DFT results

Task: estimate the DD-r2SCAN result for C_O in bixbyite indium oxide (μ_tot(q = +5) = 1 μB, μ_tot(q = +4) = 0 μB, q = +4 in a metastable atomic configuration) (remark: it has rearranged away from the named sites; one charge is never the lowest (negative U); the same atoms are lower as another defect; an unsure charge correction; such values missed their lab check).
Answer: vertical absorption energy for exciting an electron from the defect at charge +4 to the conduction band 2.39 eV

Task: estimate the DD-r2SCAN result for Zr on Y's site in cubic Y2O3 (Ia-3) (on the Y site with 6 O neighbours at a mean 2.28 Å, net spin 0 μB at charge +1 and 1 μB at charge 0, in a metastable form at charge +1) (remark: such values missed their lab check).
Answer: vertical absorption energy for exciting an electron from the defect at charge 0 to the conduction band 2.32 eV

Q: What does r2SCAN meta-GGA give for Re on W's site in 2H-WSe2 (P63/mmc) (net spin 0 μB at charge +1 and 1 μB at charge 0) (remark: such energies were too low in their lab check)?
A: The vertical absorption energy for exciting an electron from the defect at charge 0 to the conduction band is 0.37 eV and the E_em^vert (h⁺ capture, initial q = 0) is 0.70 eV.

Task: estimate the r2SCAN meta-GGA result for V_Te in zinc telluride (ZnTe) (#216) (net magnetization 0 μB (q = +2), 1 μB (q = +1)) (remark: one charge is never the lowest (negative U); such energies were too low in their lab check).
Answer: vertical absorption energy for exciting an electron from the defect at charge +1 to the conduction band 1.47 eV, E_em^vert (h⁺ capture, initial q = +1) 0.33 eV and vertical valence-band-to-defect transition energy, initial charge +2 1.79 eV

Q: What does HSE06 hybrid DFT give for Ir_Ti in rutile (titanium dioxide) (net magnetization 0 μB (q = -1), 1 μB (q = -2)) (remark: depends on the cell's size; such energies were too low in their lab check)?
A: The vertical absorption energy for exciting an electron from the defect at charge -2 to the conduction band is 1.23 eV.

Q: What does DD-r2SCAN give for the V_O-V_Hf complex in m-hafnium oxide (at the O site with 3 Hf neighbors (average distance 2.08 Å), spin moment 0 μB in the -2 charge state and 1 μB in the -3 charge state, with the -2 charge state in a metastable structure) (remark: such values missed their lab check)?
A: The vertical absorption energy for exciting an electron from the defect at charge -3 to the conduction band is 2.46 eV.

Task: estimate the HISS result for C_O in rutile tin dioxide (#136) (net magnetization 1 μB (q = +3), 0 μB (q = +2)) (remark: it has rearranged away from the named sites; the same atoms are lower as another defect; a lower electronic state was found; such values missed their lab check).
Answer: vertical absorption energy for exciting an electron from the defect at charge +2 to the conduction band 3.89 eV and E_em^vert (h⁺ capture, initial q = +2) 0.16 eV

Task: estimate the DD-r2SCAN result for the V_As-Si_As complex in zinc blende gallium arsenide (#216) (μ_tot(q = -1) = 1 μB, μ_tot(q = -2) = 0 μB, q = -1 in a metastable atomic configuration) (remark: one charge is never the lowest (negative U); the pair isn't bound at some charges; such values missed their lab check).
Answer: vertical absorption energy for exciting an electron from the defect at charge -2 to the conduction band 0.88 eV and E_em^vert (h⁺ capture, initial q = -2) 0.46 eV

Q: What does HISS give for Ta_Al in corundum (alumina) (net magnetization 3 μB (q = -1), 2 μB (q = -2)) (remark: such values missed their lab check)?
A: The vertical absorption energy for exciting an electron from the defect at charge -2 to the conduction band is 3.30 eV and the E_em^vert (h⁺ capture, initial q = -2) is 6.14 eV.

Task: estimate the r2SCAN meta-GGA result for As_Al in 2H-aluminum nitride (net magnetization 1 μB (q = -1), 0 μB (q = -2)) (remark: one charge is never the lowest (negative U); such energies were too low in their lab check).
Answer: vertical absorption energy for exciting an electron from the defect at charge -2 to the conduction band 1.82 eV and E_em^vert (h⁺ capture, initial q = -2) 3.09 eV

Task: estimate the HSE06 hybrid DFT result for Tc_Si in beta-silicon nitride (#176) (net magnetization 2 μB (q = -5), 1 μB (q = -6)) (remark: an unsure charge correction; such energies were too low in their lab check).
Answer: vertical absorption energy for exciting an electron from the defect at charge -6 to the conduction band 0.95 eV and E_em^vert (h⁺ capture, initial q = -6) 4.82 eV

Task: estimate the r2SCAN meta-GGA result for a substitutional vanadium impurity at the La site in hexagonal lanthanum oxide (#164) (net magnetization 2 μB (q = 0), 3 μB (q = -1)) (remark: such energies were too low in their lab check).
Answer: vertical absorption energy for exciting an electron from the defect at charge -1 to the conduction band 2.60 eV

Task: estimate the HSE06 hybrid DFT result for the Zn_Ga-N_O complex in IGZO (InGaZnO4) (#10) (ordered cation arrangement, O site bonded to 2 Ga and 2 Zn at 2.03 Å on average, net magnetization 1 μB (q = -1), 0 μB (q = -2)) (remark: the pair isn't bound at some charges; such energies were too low in their lab check).
Answer: vertical absorption energy for exciting an electron from the defect at charge -2 to the conduction band 1.45 eV and E_em^vert (h⁺ capture, initial q = -2) 1.57 eV

Q: What does HISS give for F on N's site next to Sc on Ga's site in wurtzite GaN (P63mc) (net spin 0 μB at charge +2 and 1 μB at charge +1) (remark: one charge is never the lowest (negative U); such values missed their lab check)?
A: The vertical absorption energy for exciting an electron from the defect at charge +1 to the conduction band is 2.52 eV and the E_em^vert (h⁺ capture, initial q = +1) is 1.54 eV.

Task: estimate the r2SCAN meta-GGA result for the V_Ga-N_O complex in β-gallium oxide (CN(Ga site) = 4 O at 1.84 Å on average, CN(O site) = 3 Ga at 1.87 Å on average, total moment 1 μ_B in the -1 charge state and 0 μ_B in the -2 charge state, using the metastable structure of the -1 charge state) (remark: one charge is never the lowest (negative U); the host also self-traps holes; such energies were too low in their lab check).
Answer: vertical valence-band-to-defect transition energy, initial charge -1 3.01 eV

Q: What does r2SCAN meta-GGA give for interstitial N in HfZrO4 (Pc) (net spin 1 μB at charge +4 and 0 μB at charge +3, in a metastable form at charge +3) (remark: one charge is never the lowest (negative U); one charge would lose its carrier to a band; the host also self-traps holes; such energies were too low in their lab check)?
A: The vertical valence-band-to-defect transition energy, initial charge +4 is 1.63 eV.

Task: estimate the r2SCAN meta-GGA result for the H_i-V_Si complex in zinc blende SiGe (ordered compound, not a random alloy, M_tot(q = -1) = 2 μB, M_tot(q = -2) = 1 μB) (remark: the spin is unsure; such energies were too low in their lab check).
Answer: vertical absorption energy for exciting an electron from the defect at charge -2 to the conduction band 0.24 eV, E_em^vert (h⁺ capture, initial q = -2) 0.53 eV and vertical valence-band-to-defect transition energy, initial charge -1 0.75 eV

Q: What does HISS give for Tc on Zr's site in monoclinic ZrO2 (P21/c) (net spin 0 μB at charge +3 and 1 μB at charge +2) (remark: the host also self-traps holes; such values missed their lab check)?
A: The vertical valence-band-to-defect transition energy, initial charge +3 is 1.79 eV.

Q: What does DD-r2SCAN give for Os on Ge's site in rutile GeO2 (P42/mnm) (net spin 2 μB at charge 0 and 1 μB at charge -1) (remark: such values missed their lab check)?
A: The vertical absorption energy for exciting an electron from the defect at charge -1 to the conduction band is 1.46 eV and the E_em^vert (h⁺ capture, initial q = -1) is 3.54 eV.